(010) Sc3NO3 surface (P21/m, No. 11), t_film = 6.3 Å by DFT-r2SCAN -> theoretical band gap Eg 2.87 eV
TiFeP (P-62m, No. 189) by DFT-HSE06 -> average DOS within approximately ±0.4 eV of the Fermi level 0.361 states/eV per atom
(10-10) Y3RhGa3Sn2 surface (P-62m, No. 189), t_film = 6.2 Å by DFT-r2SCAN -> surface energy σ 0.94 J/m^2
In4Ga3Sb7 (R3, No. 146), sulfur-on-antimony substitution (S(Sb)) (site 2 of 3), 1 out of 14 by r2SCAN+rVV10+SOC (remark: doubtful: it includes the strain energy of another functional's geometry) -> energy of substitution -0.27 eV
Ti2Cu3Al (P63/mmc, No. 194) by DFT-r2SCAN -> magnetization M 0.51 μB per atom
Sc8P2As2BiSb3 (C2/m, No. 12) by DFT-PBEsol -> atomic volume 21.9 Å3/atom
(100) KHBr2 surface (I4/mcm, No. 140), t_film = 3.6 Å by DFT (LDA) (remark: doubtful: it includes the strain energy of another functional's geometry) -> surface energy σ 0.17 J/m^2
(10-10) TaMoAs2 surface (P-3m1, No. 164), t_film = 11.5 Å by MACE-MPA-0 (machine-learned potential) -> surface energy σ 1.27 J/m^2